Simulation summary

Crystal, Case, Theory, Remark, Standard Gibbs free energy change at 25 °C [kJ mol⁻¹]
"aqueous conversion of [Zn(CH2N5)2(H2O)4] (octahedral, singlet, ligand bound by 2 ring N) to [Zn(CH2N5)2(H2O)2] (tetrahedral, singlet, ligand bound by 2 ring N)", "balanced by liquid water; ligand, in any protonation state: 5-aminotetrazolate", r²SCAN-D4/SMD//B3LYP-D4 with no outer waters, not checked against measurements, -0.4